crystal	case	theory	remark	¹⁷O quadrupole coupling C_Q (eQV_zz/h) [MHz]
amorphous InGaZnO4 of low density (5.24 g/cm³)	O atom (bonded to 3 In and 1 Ga; 3.83 Å from the defect) at an O vacancy (charge 0; the missing O was bonded to 2 Ga and 1 Zn; nearest metals Ga at 1.4 Å, Ga at 1.6 Å, Zn at 2.2 Å, Ga at 3.3 Å and In at 3.3 Å)	HSE06 on r2SCAN geometries	such values missed their lab check; a learned potential made the glass	-2.80